Calculated properties

compound  space group  case  functional  change in volume [%]
W3MoSe8  P-6m2  at 8 GPa  PBE+D3(BJ)  -9.711
La2PbHfO6  R-3  P = 1.5 GPa  r2SCAN  -1.569
ordered Ni2Ge0.5Si0.5  P-6m2  P = 2.5 GPa  PBEsol  -1.144
Ti2CN  P4/mmm  P = 2 GPa  PBEsol  -0.692
Ti4Co7Ge3Si3  R3m  P = 8 GPa  r2SCAN  -3.669
Ba2MgCl4I2  I4/mmm  at 1.5 GPa  PBEsol  -5.808
SbTaP2I2  P-6m2  at 2 GPa  PBE+D3(BJ)  -4.725
La4N2O3  P-6m2  P = 3 GPa  PBE  -2.655
nitratine (sodium nitrate)  -  P = 3 GPa  PBE  -8.968
RuCo2PdSi8  P4/mmm  P = 2 GPa  PBE  -1.263
In3Ga2P3As2  R3m  at 1 GPa  PBEsol  -1.432
ordered Sc0.5Ga0.5N  P4/mmm  P = 12 GPa  PBE  -5.517